DFT results

VSb4 (C2/c) by rMS-RPBEl -> magnetic moment 0.29 μB per atom
MnAu2 (I4/mmm) by DFT (LDA) -> magnetic moment 1.26 μB per atom; vs lab value: saturation moment per atom 1.16 μB (in a saturating field, field-induced ferromagnetic state, above 20 kOe)